Crystal; Symmetry; Case; Method; Result
Ti2Si(2 1 1); #140; -; DFT-LDA; work function 4.43 eV
Mg3Se2S; #9; Ni replacing Mg (NiMg); the study of a defect (r²SCAN+rVV10, against HSE06's band edges); defect's formation energy in mid-gap, under the growth that favours it 0.75 eV
Mg2Al2Se3S2; #164; -; evGW0 from r²SCAN; least direct gap by evGW0 3.33 eV
Ti6ZnSb; #187; -; GGA-PBEsol; bulk modulus 126 GPa